DD-RSH-CAM gives an oxygen vacancy (VO) in HfAl2O5 [Cmcm] (8f lattice site located at 0, 0.31, 0.56) (remark: further charges may be stable) a charge-state transition level (+2/0) referenced to the VBM of 6.57 eV and a charge-state transition level (+2/0) under the CBM of 1.98 eV.

DD-RSH-CAM gives a fluorine substitutional on sulfur (FS) in HfOS [P213] a charge-state transition level (+1/0) referenced to the VBM of 4.31 eV and a charge-state transition level (+1/0) under the CBM of 0.06 eV.

HSE06 gives the (130) SnO surface [Pmn21] (SnO termination above SnO, from the bulk band edges) an electron affinity of 2.8 eV. In experiments on SnO (P4/nmm), the electron affinity is 3.8 eV (printed film about 4 nm thick, UPS).

r2SCAN gives the (010) Ti2BN surface [Cmcm] (Ti termination above B) an electron work function of 3.7 eV.

HSE06 gives diffusion of interstitial gallium in wurtzite BeO [P63mc] (singly positive) an Em in the (0 0 1) plane of 1.53 eV.

r²SCAN+rVV10 with HSE06 band edges predicts that InCdAgS3 [Cm] has a p-type doping limit above the VBM of 0.35 eV and a depth of the n-type pinning level below EC of 0.17 eV.

r2SCAN predicts that the (10-10) Pd3B surface [P6322] (a half-occupied layer of Pd termination above Pd2B) has a surface relaxation Δz of the outer Pd atoms (relative to the slab center, outward positive) of -0.18 Å.

r2SCAN gives a single manganese impurity atom in Ni3Ti-type Pd3Ti (remark: it replaces Ti) an enthalpy of solution at saturation of -0.39 eV, a volume change of the host lattice of 0.3 Å³ per solute atom and an impurity moment μ_imp of 4.3 Bohr magnetons.

r²SCAN+U predicts that a random alloy of YTi0.625V0.375O3 [Pnma] has an average first-neighbour Ti–O interatomic distance of 2.01 Å and an average first-neighbour V–O interatomic distance of 2.09 Å.

r²SCAN+rVV10 with HSE06 band edges gives a silicon substitutional on aluminum (SiAl) in AlIn3Sb4 [I-42m] a charge-state transition level (+1/0) referenced to the VBM of 0.83 eV and a charge-state transition level (+1/0) under the CBM of 0.00 eV.

r²SCAN+rVV10 with HSE06 band edges gives As on Se's site in ScSiSe3 [R-3] (in the growth that favours it most) an energy of formation for net charge +1 with the electron chemical potential at the VBM of 1.01 eV, an energy of formation for net charge 0 with the electron chemical potential at the VBM of 1.60 eV and an energy of formation for net charge -1 with the electron chemical potential at the VBM of 2.67 eV.

r²SCAN+rVV10 gives the (001) WBaS4 surface [P21/c] (S termination above S and S) a surface relaxation Δz of the outer S atoms (relative to the slab center, outward positive) of -0.10 Å.